DFT results

Compound; System; Functional; Restoring force F acting on the recoiling Pd atom at 196.98 fs [eV/Å]; Restoring force F acting on the recoiling Pd atom at 250.98 fs [eV/Å]
bare Pd(110) surface; recoil ejection of Pd from the surface, outermost Pd atom (7 Pd–Pd bonds to the surface) given a recoil energy of 5.061 eV along the outward normal, 0.86 nm² cell, 0 K, single trajectory; r²SCAN molecular dynamics; 0.43; 0.21